MoCa3N3 (space group No. 176) by DFT-r2SCAN → site moments (Ca) 0.04 μB, site moments (Mo) 0.10 μB
Pt2Rh3Fe2 (space group No. 65) by DFT-r2SCAN → largest spin moment within a sphere 3.28 μB
tin (Sn) (space group No. 194) by DFT-r2SCAN → interband ε2 (3 eV) 6.2, interband ε2 (5 eV) 1.3
Ir9YLa2 (space group No. 166) by DFT-r2SCAN → resistivity times mean free path along worst axis 17.2 ×10⁻¹⁶ Ω m²